Calculated properties

Cd2Zn3S4Se (Cm) was studied in DFT (PBE), where its lattice constant a equals 6.961 Å, its lattice constant b equals 4.019 Å and its lattice constant c equals 16.73 Å.
Within revPBE, the (11-20) surface of NaBiS2 (R-3m) (8.1 Å film) is found to have an ionization energy of 4.75 eV.